First-principles data

Formula  Symmetry  Functional  Volume per atom [Å^3/atom]
Ba₂IF₃  P-3m1, no. 164  DFT-r2SCAN  23.8
RbPb₂PuO₆  R3, no. 146  DFT-r2SCAN  18.4
SrBi₂ScO₆  R3, no. 146  DFT-r2SCAN  15.2
Ta₄Nb₇  P-1, no. 2  DFT-r2SCAN  18.0
BaScHO₂  P3₂21, no. 154  DFT-r2SCAN  14.4
Sc₆FeCo  I4/mmm, no. 139  DFT-r2SCAN  20.6
BaPt₂GeBi  P2₁/m, no. 11  DFT-r2SCAN  23.5
ScCoRuAl  F-43m  DFT-r2SCAN  14.2
Th₇Pt₃  P6₃mc, no. 186  DFT-r2SCAN  28.3
K₃HgNi₂F₉  P-3m1, no. 164  r²SCAN+U  14.6
La₄Pd₁₂Zn  Im-3m, no. 229  DFT-r2SCAN  18.6
Cs4AuI3  Cmmm  r²SCAN+rVV10  53.9